DFT results

Within SCAN, NbON in I41md is found to have a net magnetization of 0.0 μ_B/atom.
tetragonal WTiO5 in No. 129 was studied in HSE06 (remark: without LO-TO splitting), where its highest-frequency Γ mode without LO–TO splitting equals 1042 cm⁻¹.
Within AMSET without the carriers' screening of phonons (r2SCAN's bands fitted to HSE06's, with spin-orbit coupling), orthorhombic In4S3 in No. 58 (temperature: 600, bands: hse06, carriers: holes, doping: 19) is found to have an AMSET hole drift mobility at T = 600 K of 10 cm²/(V s), a second-best-axis μp at 600 K computed with AMSET of 11 cm²/(V s), a relative contribution of polar optical phonons to hole scattering in the pure crystal at 600 K of 95 %, a polar optical phonon scattering rate of holes in the pure crystal at 600 K of 234.5 per ps, a hole mobility at p = 10¹⁹ cm⁻³ and 600 K (AMSET) of 10 cm²/(V s) and an AMSET electrical conductivity at 600 K for a hole concentration of 10¹⁹ cm⁻³ of 16 S/cm.
tetragonal Ga2MgSiP4 in No. 121 (temperature: 300) was studied in r2SCAN+rVV10, where its LTC in the direction of easiest heat flow at 300 K from the phonon Boltzmann equation at the r2SCAN level equals 31.34 W m⁻¹ K⁻¹, its isotopically pure average lattice thermal conductivity at 300 K (r2SCAN, BTE) equals 30.58 W m⁻¹ K⁻¹, its fractional four-phonon contribution to the inverse lifetime of heat-carrying phonons at 300 K from Boltzmann transport theory at the r2SCAN level equals 6.0 %, its Λ50 at 300 K (phonon BTE, r2SCAN) equals 315.5 nm, its lattice contribution to the thermal conductivity along a at 300 K (Boltzmann transport, r2SCAN functional) equals 31.34 W m⁻¹ K⁻¹ and its κph(300 K) parallel to b from the Peierls–Boltzmann equation at the r²SCAN level equals 31.34 W m⁻¹ K⁻¹.